DFT results

| crystal | case | method | remark | result |
|---|---|---|---|---|
| gas-phase reaction CH3CHNC(CH3)NC(CH2)CH3 → CH3C(CH2)NCCH3 + CH3CHN | - | rev-vdW-DF2//PBE0-D3(BJ) | not checked against measurements | reaction enthalpy at 298 K 319.0 kJ/mol |
| the gas-phase ligand exchange Pt(acac)2 + AlH(CH3)2 → PtH(acac) + Al(acac)(CH3)2 | acac: acetylacetonate | PW6B95-D3(BJ)//ωB97X-D3(BJ) | not checked against measurements | enthalpy of reaction at 298 K -98.5 kJ/mol |
| the gas-phase reaction Al(OEt)3 + HF → AlF(OEt)2 + EtOH | - | ωB97M(2)//PBE0-D3(BJ) | not checked against measurements | reaction enthalpy at 298 K -45.5 kJ/mol |
| gas-phase oxidative addition of SiH4 to Rh(acac)(CO) to give RhH(SiH3)(acac)(CO) | acac: acetylacetonate | PBE0-D3(BJ)//ωB97X-D3(BJ) | the same calculation in ωB97M-V missed its lab check on transition metals' reaction enthalpies; the bond is only partly broken in the product | enthalpy of reaction at 298 K -167.9 kJ/mol |
| gas-phase ligand exchange SiH3N(CH3)2 + AlI3 → SiH3I + Al(N(CH3)2)I2 | - | PBE0-D3(BJ)//ωB97X-D3(BJ) | not checked against measurements | enthalpy of reaction at 298 K 13.0 kJ/mol |
| gas-phase reaction CoCp(C2H4)2 + H2 → CoH(C2H4)2 + CpH | - | ωB97M-V//PBE0-D3(BJ) | not checked against measurements; unsure, as CCSD(T) disagrees; a ground state's spin is unsure | reaction enthalpy at 298 K 133.0 kJ/mol; Gibbs energy change on reaction at 298 K and 1 bar 106 kJ/mol; Gibbs energy change on reaction at 500 K and 1 bar 88 kJ/mol; Gibbs energy change on reaction at 700 K and 1 bar 70 kJ/mol |
| gas-phase reaction SiCl3N(C(CH3)(NCH(CH3)2))(CH(CH3)2) → SiCl3N(C(CH3)(NCH(CH3)2))(CHCH3) + CH3 | - | RPBE//PBE0-D3(BJ) | not checked against measurements | reaction enthalpy at 298 K 253.7 kJ/mol |
| gas-phase reaction NO → N + O | - | PBE0-D3(BJ) | not checked against measurements | reaction enthalpy at 298 K 632.7 kJ/mol; ΔrS(298 K, 1 bar) 104 J/(mol K) |
| abstraction reaction ZrF4 + SiH3 → ZrF3 + SiH3F in the gas phase | - | PBE0-D3(BJ)//ωB97X-D3(BJ) | the same calculation in ωB97M-V missed its lab check on transition metals' reaction enthalpies | enthalpy of reaction at 298 K 31.3 kJ/mol |
| the gas-phase reaction MoO2I2 → MoO2I + I | - | rev-vdW-DF2//PBE0-D3(BJ) | not checked against measurements | reaction enthalpy at 298 K 298.9 kJ/mol |
| gas-phase conversion of Al(CH3)2Cl to Al(CH3)ClI via protonolysis by HI with release of CH4 | - | ωB97M-V//ωB97X-D3(BJ) | - | enthalpy of reaction at 298 K -140.7 kJ/mol; reaction free energy ΔG at 100 °C and 1 bar -140.1 kJ/mol; reaction free energy ΔG at 200 °C and 1 bar -139.9 kJ/mol; reaction free energy ΔG at 300 °C and 1 bar -139.5 kJ/mol; reaction free energy ΔG at 400 °C and 1 bar -138.9 kJ/mol |
| the gas-phase reaction SiCl3OH → SiCl2O + HCl | - | optB88-vdW//PBE0-D3(BJ) | not checked against measurements | reaction enthalpy at 298 K 253.6 kJ/mol |